First-principles data

According to rev-vdW-DF2, Al(C2H5)3 adsorbed on Al-terminated RuAl(100) precovered with 1.9 tmm per nm² (1.07 nm² cell, tmm: trimethylenemethane) (remark: this method missed its lab check on clean surfaces) has an adsorption energy (negative if bound) of -1.64 eV and a change in adsorption energy from the clean surface (positive if weaker) of 0.05 eV. At the rev-vdW-DF2 level, the surface reaction SiCl3N(C(CH3)(NCH3))(CH3)(ads) → Me-amd(ads) + SiCl3(ads) on CoSi2(111) (Si termination) (Me-amd: N,N'-dimethylacetamidinate) (remark: not checked against measurements; a lower, chelated state may have been missed) shows a reaction energy (each species adsorbed separately) of -1.29 eV. At the rev-vdW-DF2//r²SCAN+rVV10 level, the reaction Hf(NMe2)4 → C8H23HfN4* + H* (by C-H scission; Hf(NMe2)4 = tetrakis(dimethylamido)hafnium) at a full inhibitor layer of aniline (bound by aniline → C6H6N* + ½ H2; 4.3 per nm²), less one molecule per cell, on clean NiAl(110) surface (A = 0.92 nm² per cell) (remark: not checked against measurements; crowded by its periodic images) shows an activation barrier (from the adsorbed state) of 1.53 eV. According to r²SCAN on PBEsol geometries, Os randomly substituted for Si in cubic OsSi in No. 221 (6.1 defects per 100 lattice sites, i.e. 12% of the Si sublattice) (remark: run without spin, though such a defect may be magnetic) has a density of states at the Fermi level of 0.28 states/(eV atom). At the LAK on r²SCAN geometries level, an O atom (bonded to 4 In; 3.08 Å from the defect) at an O vacancy holding one H (charge +1; as H on metal; the missing O was bonded to 2 In, 1 Ga and 1 Zn; nearest metals Ga at 1.9 Å, In at 2.4 Å, In at 2.5 Å, Zn at 2.6 Å and In at 3.4 Å) in a-InGaZnO (In:Ga:Zn = 3:1:1) (remark: such values missed their lab check; a learned potential made the glass) shows a quadrupole coupling C_Q of ¹⁷O of -1.87 MHz. At the HSE06 level, a W_Si center in 4H-SiC (Si(k) site, total magnetization 0 μ_B (q = +2) and 1 μ_B (q = +1)) (remark: such values missed their lab check) shows a relaxation energy (charge +2, from the geometry of charge +1) of 0.34 eV, a Huang Rhys factor (charge +2, from the geometry of charge +1) of 4.5, an effective phonon energy (charge +2, along the +2/+1 configuration coordinate) of 66 meV, a relaxation energy (charge +1, from the geometry of charge +2) of 0.33 eV, a Huang Rhys factor (charge +1, from the geometry of charge +2) of 4.5 and an effective phonon energy (charge +1, along the +2/+1 configuration coordinate) of 65 meV. According to CCSD(T)//ωB97X-D3(BJ), the gas-phase dissociative ionization e⁻ + InH2(NMe2) → InH2 + NMe2⁺ + 2 e⁻ (remark: not checked against measurements; a ground state's spin is unsure; the ion is taken intact, though it has a lower isomer) has a thermochemical threshold energy at 0 K of 11.75 eV. At the HSE06 on r²SCAN geometries level, a Zn atom (bonded to 5 O; 3.89 Å from the defect) at interstitial H (charge -1; as H on metal; nearest metals Zn at 1.7 Å, Zn at 1.7 Å, Zn at 2.9 Å, Ga at 3.0 Å and Zn at 3.3 Å) in amorphous In-Ga-Zn oxide (In:Ga:Zn = 1:3:6) (remark: such values missed their lab check; a learned potential made the glass; usually not the lowest form at this charge; includes a lasting rearrangement of the glass) shows a quadrupole coupling C_Q of ⁶⁷Zn of 8.2 MHz. According to B2GP-PLYP-D3(BJ)//ωB97X-D3(BJ), the F-loss channel forming WHF⁻ in DEA to gaseous WHF2 (remark: not checked against measurements; a ground state's spin is unsure) has a thermochemical threshold energy at 0 K of 4.78 eV. According to LDA, w-Al0.75Sc0.25N with 6.25% Zr and 2.08% compensating vacancies on the cation sublattice ((0001) film, εxx = εyy = -3%, single SQS cell (Al32Sc12Zr3N48), single ferroelectric domain) (remark: not checked against measurements) has a piezoelectric constant e33 of 2.14 C/m², a piezoelectric constant e31 of -0.80 C/m², a piezoelectric constant e15 of -0.47 C/m² and a piezoelectric constant e31,f of a clamped film of -2.00 C/m². At the HSE06 on r²SCAN+rVV10 geometries level, ZB Al0.67Sc0.33N containing 8.33% indium (cation basis) (zero stress, one Al28Sc16In4N48 special quasirandom structure (SQS)) (remark: this method missed its lab check) shows a theoretical band gap (counting any defect levels) of 3.99 eV. According to scalar-relativistic LDA, the isolated neutral Fe–Sn diatomic system (lowest-energy state found, with respect to the isolated atoms) (remark: not checked against measurements) has an interaction energy (0.7 Å apart) of 610.4 eV, an interaction energy (0.8 Å apart) of 372.3 eV, an interaction energy (0.9 Å apart) of 236.6 eV, an interaction energy (1 Å apart) of 152.7 eV, an interaction energy (1.1 Å apart) of 97.61 eV and an interaction energy (1.2 Å apart) of 61.21 eV.